DFT results

A-type La$_{2}$O$_{3}$, nearest-neighbor F$_{O}$–Si$_{La}$ pair, charge +1, spin 1/2, on the O site with 6 La at a mean 2.73 Å, about C1 symmetry, nucleus: La with 7 O at 2.33 to 2.77 Å, 6.69 Å from the atom with the most spin / DD-PBE0 on HSE06 geometries (remark: hardly checked against measurements for such a metal; this charge is never the stable one; the cell is far too small for this state; the orbital term is left out, and may be large; the isotropic part lacks core polarization) / ¹³⁹La Fermi contact hyperfine coupling 24.8 MHz / lanthanum-139 axial hyperfine parameter b (with A∥ = a + 2b) -0.39 MHz